Computed values

Formula  Space group  System  Method  Remark  Enthalpy of formation [eV per atom]
Co5Pd3  Pmm2, orthorhombic  -  r²SCAN  doubtful: it includes the strain energy of another functional's geometry  0.04
PdAg2Te  Cmcm  -  GGA-PBEsol  -  -0.06
Al2B2NAs3  Amm2, orthorhombic  -  rSCAN  doubtful: it includes the strain energy of another functional's geometry  -0.05
MoSn3S7Te  P3m1, trigonal  -  PET-MAD-S 1.6 (machine-learned potential)  doubtful: it includes the strain energy of another functional's geometry  -0.42
RbKSnCl6  I-4, tetragonal  -  LAK  -  -1.81
GaBiO  R-3m  -  r²SCAN  -  -0.80
LaScPd2InGa  P21/m  -  r²SCAN  -  -0.86
AuCd2  Immm, orthorhombic  -  GGA-PBEsol  -  -0.12
CrNi6Sn  P4/mmm  -  mBEEF  doubtful: it includes the strain energy of another functional's geometry  -0.07
Pb4ZnS4Te  I4/m, tetragonal  -  HSE  doubtful: it includes the strain energy of another functional's geometry  -0.47
CoNiCu  P3m1, trigonal  -  GGA-PBEsol  -  0.06
ordered Cd0.8Zn0.2Se0.6S0.2Te0.2  C2, monoclinic  C2 configuration, 50% heteroatomic pairs  SevenNet-l3i5 (machine-learned potential)  -  -0.60
ordered ZnS0.2Te0.8  R-3m, rhombohedral  -  GGA-PBEsol  -  -0.20
Ti6RuTeSe  P-62c, hexagonal  -  r²SCAN  -  -0.58
SbB2NAs2  Imm2, orthorhombic  -  GGA-PBEsol  -  0.16
Ti2Cr2AlC3  P63/mmc, hexagonal  -  r²SCAN  doubtful: it includes the strain energy of another functional's geometry  -0.58
La2Nb2SiO9  C2/m, monoclinic  -  SevenNet-l3i5+D3(BJ) (machine-learned potential)  -  -2.99
USn  Pm-3m, cubic  -  SevenNet-l3i5 (machine-learned potential)  -  0.06
BaPb2Ag3O6  C2/m, monoclinic  -  r²SCAN  -  -0.96
ordered HgSe0.8Te0.2  P3m1, trigonal  -  r²SCAN  doubtful: it includes the strain energy of another functional's geometry  -0.21
Nb2V2Cr6CoNi  P2/m, monoclinic  -  r²SCAN  -  0.16
MgSc2Ru  P4/mmm  -  HSE  -  -0.54
Pb2Sn2HgS5  Cm, monoclinic  -  HSE  -  -0.38
MgSbAlTe4  I-4, tetragonal  -  PET-OMAD-S (machine-learned potential)  -  -0.29